First-principles data

Q: What does mBEEF give for Cu substituting for Ga in Ti2GaC MAX phase in P63/mmc (12.5% Cu)?
A: The electronic DOS in a window of about ±0.4 eV centered on the Fermi energy is 0.457 states/eV per atom.

Q: What does GGA-PBEsol give for the (001) surface plane of Ti$_{6}$Ru$_{5}$Ir in Immm, orthorhombic (d$_{slab}$ = 12.9 Å)?
A: The surface energy per unit area is 2.77 J m-2.